HSE06 gives AgZn2AlS4 (#121) a calculated band gap of 3.09 eV.
r²SCAN predicts that B as a dilute alloying solute in HfTa2C2 (#71) has a heat of solution of B on C's site of -0.98 eV, a heat of solution of B on C's site at saturation of 0.53 eV and a change of volume by one atom of B on C's site of 3.0 Å³.
r²SCAN predicts that MgTi2Al3 (Cmmm) has a volume of 16.5 Å³ per atom.
r²SCAN+rVV10 predicts that Ba3Hg3Bi4 (I-43d) has a density of 9.21 g/cm³, an energy above competing phases of -10 meV/atom, a cohesive energy of 2.65 eV/atom and a states at Fermi level of 0.03 per eV per atom.
HSE06+D3 predicts that Ta3SI4Cl3 (P3m1) has a calculated least direct gap of 1.70 eV, a calculated band gap with spin-orbit coupling of 1.65 eV, a density of 6.94 g/cm³ and an energy above competing phases of 5 meV/atom.
r²SCAN predicts that TaNb3C4(201) (#65) has a surface energy of 1.59 J/m².
r²SCAN predicts that Co4AlGe3 (R3) has a calculated band gap of 0.00 eV.
r²SCAN predicts that MgCdSi2P4 (#82) has a binding energy of a hydrogen-like donor of 47.1 meV, an orbital radius of a hydrogen-like donor of 13.8 Å and a static permittivity that screens a point charge of 11.0.
r²SCAN+rVV10 predicts that Ti3Ge (#82) has a formation energy of -0.50 eV per atom.
r²SCANh predicts that Nb3GaN (#63) has a calculated band gap of 0.00 eV.
r²SCAN+rVV10 gives Sc4C2I5 (#12) a formation energy of -1.12 eV per atom.
r²SCAN predicts that 6H-CaAlSi has a density of 2.36 g/cm³, an energy above competing phases of -2 meV/atom, a cohesive energy of 3.89 eV/atom and a states at Fermi level of 0.32 per eV per atom.